Formula; Symmetry; Case; Theory; Cell volume per atom [Å^3/atom]
Sc₂TaNbAg₄; Pmm2; -; PET-OMat-S (machine-learned potential); 18.6
Ge7Si9; Pm; +2.4% biaxial strain in the (010) plane; Tersoff (force field); 21.9